Computed values

Sr2Rh (I4/m) by DFT-r2SCAN -> bulk modulus B_0 29 GPa
triclinic Ge4MoO11 (P-1) by DFT-r2SCAN -> volume per atom 9.8 Å3/atom
rhombohedral hafnium oxysulfide (HfOS) (R3m) by r2SCAN+rVV10 -> bulk modulus B_0 143 GPa
cubic In5Cs3Cl12 (Im-3m) by r2SCAN+rVV10 -> magnetization M 0.00 Bohr magnetons per atom
tetragonal IrCoFe2 (P4/mmm) by DFT-r2SCAN -> calculated bandgap 0.00 eV
rhombohedral Zn12Cu3Mg2Sr2 (R-3m) by DFT-r2SCAN -> mass density 6.34 g/cm3, energy relative to the most stable decomposition products 38 meV per atom, E_coh 2.11 eV atom⁻¹, density of states at the Fermi level 0.34 per eV per atom
monoclinic discandium trisulfide (Sc2S3) (C2/m), temperature: 300 by Boltzmann equation in r2SCAN -> average lattice thermal conductivity at room temperature from the Boltzmann transport equation with r2SCAN 5.11 W m-1 K-1, smallest principal value of the lattice thermal conductivity tensor at room temperature calculated with the r²SCAN functional 2.61 W m-1 K-1, lattice thermal conductivity anisotropy κ_max/κ_min at room temperature (r2SCAN) 3.1, average frequency-normalised phonon broadening at room temperature at the r2SCAN level 1.3 %, off-diagonal share of the lattice thermal conductivity at room temperature from r2SCAN Boltzmann transport 8.16 %
triclinic Al2H3F3 (011) surface (P1) by DFT-r2SCAN -> specific surface energy 0.71 J m⁻²
trigonal magnesium fluoroborate (Mg(BF4)2) (P-3m1) by DFT-r2SCAN (remark: without LO-TO splitting) -> highest Γ-point phonon frequency 1241 cm-1
trigonal N3H12Pb3BiTe4F4 (P3m1) by optB86b-vdW -> volume per atom 17.2 Å3/atom
triclinic Ta2Zr3Hf2HgO16 (21-1) surface (P1) by DFT-r2SCAN -> specific surface energy 1.04 J m⁻²
CuAu-ordered In0.5Ga0.5P (P-4m2) by r2SCAN+rVV10 -> volume per atom 22.7 Å3/atom
HgZnTe2 (I-42d), temperature: 300 by r2SCAN+rVV10 -> lattice thermal conductivity along the c axis at room temperature (BTE, r2SCAN) 1.12 W m-1 K-1
GdLuO3 (Ibca) by DFT-r2SCAN -> magnetization M 0.00 Bohr magnetons per atom
rhombohedral Nb6HfBaK3Rb3O21 (R3) by DFT-r2SCAN -> highest longitudinal piezoelectric stress constant 7.79 C/m2, maximum longitudinal piezoelectric strain coefficient 218.8 pC/N, g_33,max 101.1 mV m/N, maximum shear piezoelectric coefficient 438.0 pC/N, piezoelectric d coefficient for hydrostatic loading 24.0 pC/N, highest piezoelectric coupling k² for thickness-longitudinal vibration 53.2 %
monoclinic WV2HfSrO11 (Cc) by DD-RSH-CAM with spin-orbit coupling -> calculated bandgap 5.76 eV
Ba10HgPtV6O24 (P3) by r2SCAN+U -> modulus of elasticity in shear 25 GPa, tensile modulus 65 GPa
rhombohedral mercury dibromide (HgBr2) (R-3m) by r2SCAN+rVV10 -> calculated bandgap 1.97 eV; vs lab value: HgBr2 (Cmc21): band gap 3.5 eV
rhombohedral Y4Ba3O9 (R3) by DFT-r2SCAN -> bulk modulus B_0 112 GPa
cubic magnesium polonide (MgPo) (F-43m) by DFT-r2SCAN -> bulk modulus B_0 32 GPa
AgAuSiSe3 (Cc) by r2SCAN+rVV10 -> modulus of elasticity in shear 16 GPa, tensile modulus 42 GPa
NiPd3O4 (Pmmm) by r2SCAN+U -> E_form -0.73 eV atom⁻¹
NaGa3N3H (P3m1) by DFT-r2SCAN -> κ_L along the highest-κ direction at room temperature (r2SCAN, BTE) 42.51 W m-1 K-1
orthorhombic strontium carbodiimide (SrCN2) (Pnnm) by HSEsol (remark: without LO-TO splitting) -> highest Γ-point phonon frequency 2074 cm-1